crystal & case & theory & remark & transition-state Bader charge of the reacting O atom [e] & transition-state Bader charge of the reacting H atom [e] & transition-state Bader charge of the reacting Si atom [e] & transition-state Bader charge of the reacting C atom [e] \\
\hline
amorphous SiO2 with a surface OH concentration of 4.1 per nm² & reaction O-H* + SiMe3(NEt2) → O-SiMe2(NEt2)* + CH4 (first ligand exchange), 1.45 nm² surface cell & r2SCAN+rVV10 & one patch of a glass that a learned potential made & -1.53 & 0.41 & 2.96 & -0.64 \\